Calculated properties

gaseous WFCl2 (name: dichlorofluorotungsten) was studied in binary-encounter-Bethe (BEB) theory on G0W0 levels//ωB97X-D3(BJ) (remark: not checked against measurements), where its peak electron-impact total ionization cross section (TICS) equals 13.0 Å² and its electron ionization (EI) cross-section peak energy equals 74 eV. gaseous In(SiH3)3 (name: tris(silyl)indium) was studied in binary-encounter-Bethe (BEB) theory on Hartree-Fock orbitals with an ωB97M-V threshold (remark: this method missed its lab check), where its peak electron-impact total ionization cross section (TICS) equals 17.8 Å². gaseous Pd(NH2)(acac) (name: (acetylacetonato)(amido)palladium) was studied in binary-encounter-Bethe (BEB) theory on G0W0 levels//ωB97X-D3(BJ) (remark: not checked against measurements), where its peak electron-impact total ionization cross section (TICS) equals 25.6 Å² and its electron ionization (EI) cross-section peak energy equals 80 eV. Within binary-encounter-Bethe (BEB) theory on G0W0 levels//ωB97X-D3(BJ), gaseous HfCpF2 (name: (cyclopentadienyl)difluorohafnium) (remark: not checked against measurements) is found to have a peak electron-impact total ionization cross section (TICS) of 18.0 Å² and an electron ionization (EI) cross-section peak energy of 80 eV. Within binary-encounter-Bethe (BEB) theory on G0W0 levels//ωB97X-D3(BJ), gaseous RhBr3 (name: rhodium tribromide) (remark: not checked against measurements; a ground state's spin is unsure) is found to have a peak electron-impact total ionization cross section (TICS) of 18.6 Å² and an electron ionization (EI) cross-section peak energy of 66 eV. gaseous Ga(SiMe3)Cl2 (name: dichloro(trimethylsilyl)gallium) was studied in binary-encounter-Bethe (BEB) theory on G0W0 levels//ωB97X-D3(BJ) (remark: this method missed its lab check), where its peak electron-impact total ionization cross section (TICS) equals 22.6 Å². gaseous CoCp(PH3) (name: (cyclopentadienyl)(phosphine)cobalt) was studied in binary-encounter-Bethe (BEB) theory on G0W0 levels//ωB97X-D3(BJ) (remark: not checked against measurements), where its peak electron-impact total ionization cross section (TICS) equals 21.9 Å² and its electron ionization (EI) cross-section peak energy equals 77 eV. gaseous WCl5 (name: tungsten pentachloride) was studied in binary-encounter-Bethe (BEB) theory on G0W0 levels//ωB97X-D3(BJ) (remark: not checked against measurements), where its peak electron-impact total ionization cross section (TICS) equals 21.8 Å² and its electron ionization (EI) cross-section peak energy equals 68 eV. gaseous InMe(hfac) (name: (hexafluoroacetylacetonato)(methyl)indium) was studied in binary-encounter-Bethe (BEB) theory on Hartree-Fock orbitals with an ωB97M-V threshold (remark: this method missed its lab check), where its peak electron-impact total ionization cross section (TICS) equals 21.3 Å².